## aluminum nitride, point defect Sb$_{\mathrm{N}}$, charge +1, spin 1/2, about C3v symmetry, nucleus: Al with 4 N at 1.85 to 1.95 Å and 1 Al at 2.61 Å, 4.73 Å from the atom with the most spin, mean of 3 alike
HSE06 results
remark: the isotropic part lacks core polarization
smallest-magnitude principal component of A(²⁷Al): 6.23 MHz
principal ²⁷Al hyperfine coupling of second-largest magnitude: 6.52 MHz
principal ²⁷Al hyperfine coupling of largest magnitude: 11.1 MHz